crystal & system & functional & remark & result \\
\hline
Ru(EtCp)2 adsorbed on bare β-Mo2N(001) & coverage 0.69 per nm², intact & rev-vdW-DF2 & the same calculation in r2SCAN+rVV10 missed its lab check; partly dissociated, with a bond stretched by over 18%; the surface is metastable, as it has a lower form & adsorption energy (negative if bound) -2.56 eV \\
SiH4 adsorbed on the CH3-precovered Si-terminated TaSi2(10-12) surface (7.9 CH3/nm²) & 1.53 nm² cell & optB88-vdW//rev-vdW-DF2 & the same calculation in rev-vdW-DF2 missed its lab check on clean surfaces; the surface itself rearranges; the layer rearranges into a higher form than its reference, and a lower one may exist; it may split as it lands; the layer has a lower arrangement that the search missed & adsorption energy E_ads (negative = bound) -0.68 eV \\
HNMe2 adsorbed on AlN(10-10), with one F on each top Al and one H on each top N & coverage 1.08 per nm², intact & r²SCAN+rVV10 & not checked against measurements & adsorption energy (negative if bound) -0.87 eV \\
SiH4 adsorbed on Mo(321) precovered with 5.4 Si per nm² & 1.11 nm² cell & RPBE//rev-vdW-DF2 & the same calculation in rev-vdW-DF2 missed its lab check on clean surfaces; an adsorbed state may be short-lived; it may split as it lands & adsorption energy E_ads (negative = bound) -0.92 eV \\
ClF3 on OH/H-terminated Ge(100)-(2×1), one of each per dimer, with the OH groups all on one side of the dimer row & coverage 0.78 per nm², intact & ωB97M-V//r²SCAN+rVV10 & not checked against measurements; at best metastable, as a reacted form is lower in r2SCAN+rVV10 & adsorption energy (negative if bound) -0.55 eV \\
ZrCl4 adsorbed on OH-terminated Si(111), with one OH on each top Si atom & coverage 0.87 per nm², intact & ωB97M-V//r²SCAN+rVV10 & not checked against measurements; an idealized termination; at best metastable, as a reacted form is lower in r2SCAN+rVV10 & adsorption energy (negative if bound) -1.22 eV \\
HBr adsorbed on amorphous Ta2O5 with 4.7 OH per nm² & coverage 0.79 per nm², intact & ωB97M-V//r²SCAN+rVV10 & not checked against measurements; one small patch, and a learned potential made the glass; the surface is metastable, as it has a lower form; at best metastable, as a reacted form is lower in r2SCAN+rVV10 & adsorption energy (negative if bound) -0.40 eV \\
NiCp(NO) adsorbed on Ni-terminated δ-Ni2Si(100) (axes b < a < c) precovered with 15.3 Si per nm² & 1.05 nm² cell & RPBE//rev-vdW-DF2 & the same calculation in rev-vdW-DF2 missed its lab check on clean surfaces & adsorption energy E_ads (negative = bound) -1.01 eV \\
InMe3 adsorbed on bare 4H-SiC(11-20) & coverage 0.93 per nm², intact & RPBE-D3//r²SCAN+rVV10 & the same calculation in r2SCAN+rVV10 missed its lab check; partly dissociated, with a bond stretched by over 18%; at best metastable, as a reacted form is lower in r2SCAN+rVV10 & adsorption energy (negative if bound) -2.48 eV \\
SiHMe3 adsorbed on fluorinated wurtzite ZnO(10-10), with 11.9 F per nm² & coverage 0.75 per nm², intact & ωB97M-V//r²SCAN+rVV10 & not checked against measurements; the surface is metastable, as it has a lower form & adsorption energy (negative if bound) -0.64 eV \\
CoCp(CO)2 adsorbed on hydroxylated monoclinic HfO2(001), with 7.6 bridging OH per nm² & coverage 0.95 per nm², intact & ωB97M-V//r²SCAN+rVV10 & not checked against measurements & adsorption energy (negative if bound) -0.83 eV \\
MoOBr/MoSi2(110) (tetragonal phase, Mo/Si-terminated) & - & RPBE//rev-vdW-DF2 & the same calculation in rev-vdW-DF2 missed its lab check & adsorption energy E_ads (negative = bound) -4.14 eV; formation energy referenced to solid Mo and gas-phase HBr, H2O and H2 -1.47 eV \\
GaMe3 adsorbed on bare WC(0001), ending in W & coverage 1.14 per nm², intact & vdW-DF2 & the same calculation in r2SCAN+rVV10 missed its lab check; at best metastable, as a reacted form is lower in r2SCAN+rVV10 & adsorption energy (negative if bound) -0.90 eV \\
AlH(CH3)2 adsorbed on Al-terminated RuAl(100) precovered with 14.9 Al per nm² & 1.07 nm² cell & r²SCAN+rVV10//rev-vdW-DF2 & the same calculation in rev-vdW-DF2 missed its lab check on clean surfaces; the layer is metastable & adsorption energy E_ads (negative = bound) -1.72 eV; weakening of adsorption relative to the clean surface (positive if weaker) 0.52 eV \\
AlH(CH3)2 adsorbed on Al-terminated θ-CuAl2(001) precovered with 1.1 iPr-amd per nm² & 1.83 nm² cell, iPr-amd: N,N'-diisopropylacetamidinate & RPBE//rev-vdW-DF2 & the same calculation in rev-vdW-DF2 missed its lab check on clean surfaces & adsorption energy E_ads (negative = bound) -0.55 eV \\
BF3 on Si0.5Ge0.5(100) with mixed Si–Ge dimers, OH on the Si end and H on the Ge end, on alternate sides of the row & coverage 0.82 per nm², intact & ωB97M-V//r²SCAN+rVV10 & not checked against measurements; one random arrangement of the alloy & adsorption energy (negative if bound) -0.90 eV \\